First-principles data

CF2 on fluorinated m-HfO2(-111), surface F density 18.3 × 10¹⁴ cm⁻², molecular adsorption, coverage 0.76 nm⁻² | RPBE-D3//r2SCAN+rVV10 (remark: not checked against measurements; the surface is metastable, as it has a lower form) | adsorption energy E_ads (negative = exothermic): -0.49 eV
adsorbed atomic F on clean monoclinic WO3(001), adsorbate surface density 0.92 × 10¹⁸ m⁻² | rev-vdW-DF2//r2SCAN+rVV10 (remark: not checked against measurements; a self-trapped state could be lower; the gap nearly closes, so it's sensitive to the cell and method) | adsorption energy E_ads (negative = exothermic): -1.96 eV | adsorption energy referenced to half a gas-phase F2 molecule: -0.78 eV